With r²SCAN+rVV10, we obtain for the ligand transfer F* + SiBr4 → Br* + SiFBr3, which hands Br to a top Al atom (originally bonded to 4 F and 2 O) on glassy AlOF (1.39 nm² slab cell) (remark: one site of one small amorphous model; the starting site has a lower form) a Br-Al separation at the saddle point (bond formed in the reaction) of 2.89 Å, a Si-F separation at the saddle point (bond formed in the reaction) of 1.81 Å, a Si-Br separation at the saddle point (bond broken in the reaction) of 2.42 Å and a minimum possible magnitude of the TS imaginary frequency of 24 1/cm.